With r2SCAN+rVV10, we obtain for tetragonal CdMn2Te4Zn (space group I-42m) a volume per atom of 31.0 Å³ per atom. With DFT (r2SCAN), we obtain for monoclinic C3O2Ti5 (space group C2/m) a surface energy of the most stable facet and termination of 1.89 J/m2 and a work function of the most stable termination of the lowest-energy surface of 3.35 eV. Calculations on Li3SrAlO4 (space group P-1) with DFT (r2SCAN) yield a bulk modulus B of 92 GPa. Calculations on rhombohedral Sc2Se2Te (space group R-3m) with HSE06+D3 yield a calculated minimum direct band gap of 2.29 eV, a calculated band gap with SOC of 1.31 eV, a density of 5.03 g/cc and an E_hull (compound itself excluded from the hull) of 85 meV per atom. Calculations on triclinic CrGaO5Si (space group P-1) with hybrid DFT (HSE06) yield a calculated band gap Eg of 4.86 eV. Calculations on orthorhombic OSnSr2 (space group Cmcm) with HSEsol yield a calculated band gap Eg of 0.00 eV. Calculations on tetragonal Ga2Ge2LiNaSe8 (space group P-4) with r2SCAN+rVV10 yield a G of 11 GPa and a Young's modulus of 29 GPa. Calculations on the neutral O vacancy in 2H delafossite AlCuO2 (O-rich) with DFT (r2SCAN) yield a defect formation enthalpy ΔHf of 6.14 eV. Calculations on tetragonal BaGe3Ir (space group I4mm) with DFT (r2SCAN) yield a density of 8.53 g/cc, an E_hull (compound itself excluded from the hull) of -20 meV per atom, a cohesion energy of 4.72 eV atom⁻¹ and a DOS at EF of 0.34 per eV per atom. With DFT (PBEsol), we obtain for the (221) surface plane of tetragonal IrPt2Zr (space group P4/mmm) a surface energy of 2.62 J/m2. With RPBE, we obtain for the (11-20) surface plane of rhombohedral Al5Co3Ni2 (space group R-3m) a hydrogen adsorption energy calculated with the RPBE functional of -0.49 eV, a nitrogen adsorption energy calculated with the RPBE functional of -0.14 eV and a RPBE adsorption energy of H relative to that of N of -0.35 eV. Calculations on Rh6Pt3Sn (space group R-3m) with DFT (r2SCAN) yield a largest atomic magnetic moment of 0.29 Bohr magnetons, a net magnetization of 0.05 T and an absolute value of the spin polarization at EF of 12 %. Calculations on Mg6AsP3 (space group Ia-3) with r2SCAN+rVV10 yield a bulk modulus B of 61 GPa. Calculations on cubic O7Si2Y2 (space group Fd-3m) with DFT (r2SCAN) yield an E_form of -3.35 eV atom⁻¹. With r2SCAN+rVV10, we obtain for monoclinic F12InNa3Zn4 (space group Pm) a bulk modulus B of 78 GPa. Calculations on the (110) surface plane of monoclinic Rh2Sc5 (space group C2/c) with DFT (r2SCAN) yield a work function of 3.33 eV.